Calculated properties

rMS-RPBEl gives the (010) surface of Ti2TaMo6 [C2/m] (19.8 Å film) a density of electronic states g(E) within roughly 0.2 eV on either side of the Fermi level of 0.899 states/eV per atom.
WC gives a (110)-oriented surface of Zr<sub>4</sub>NO [I4<sub>1</sub>md, No. 109] (10.7 Å thick film) a density of electronic states g(E) within roughly 0.2 eV on either side of the Fermi level of 0.995 states/eV per atom.